Crystal; Symmetry; Case; Theory; Result; experimental value
NiSe; P63/mmc, no. 194; -; r2SCAN meta-GGA; "density 7.05 g/cm³; energy above competing phases 29 meV/atom; cohesive energy 3.91 eV/atom"; "NiSe (mäkinenite, R3m): density = 7.23 g/cm³; NiSe (phase not stated): cohesive energy = 728 kJ/mol (heats of formation)"
CsRb2YF6; P-31c, no. 163; -; HSE06 hybrid DFT; theoretical least direct gap 8.00 eV; -
beta-MnO2; P42/mnm, no. 136; element: Mn; PBEsol+U+V (U and V by linear response); band gap by PBEsol+U+V 0.79 eV; band gap = 0.26 eV (β)
Sc2ZrCl4; P21/m, no. 11; -; HSE06 hybrid DFT; theoretical band gap 0.63 eV; -
BaPb2I6; P-6m2, no. 187; -; HSE06+D3; volume 44.3 Å³/atom; -
CsThBrCl4; Pnma, no. 62; -; r²SCAN+rVV10; volume 36.6 Å³/atom; -
Rb2MgBr4; I4/mmm, no. 139; -; r²SCAN+rVV10; "density 3.66 g/cm³; energy above competing phases 8 meV/atom; cohesive energy 3.23 eV/atom"; -
TiRhP; F-43m, no. 216; -; r2SCAN meta-GGA; formation energy -1.10 eV/atom; -
monoclinic Sr2CdWO6; -; -; r2SCAN meta-GGA; formation energy -2.63 eV/atom; -
CsCu2As; I41/amd; -; HSE06 hybrid DFT; net magnetic moment 0.00 μB/atom; -
Ni3Se4O10Cl2; C2/m; -; r²SCAN+U; formation energy -1.01 eV/atom; -
Ni3UO6; C2/m, no. 12; -; HSE06 hybrid DFT; theoretical least direct gap 2.70 eV; -
Cs3BiCl6; P42/m, no. 84; -; r²SCAN+rVV10; "density 4.04 g/cm³; energy above competing phases -22 meV/atom; cohesive energy 3.26 eV/atom"; Cs3BiCl6 (C2/c): density = 3.64 g/cm³ (298 K)
Na4Li11Nb5O20; P2/c, no. 13; -; HSE06 hybrid DFT; volume 10.0 Å³/atom; -
Re2FeCoSi2; Ama2; -; r2SCAN meta-GGA; "shear modulus 182.2 GPa; Young's modulus 460 GPa"; -
Ca2Sc3Ge2Si3; Cmcm, no. 63; -; DFT (PBE); formation energy -0.70 eV/atom; -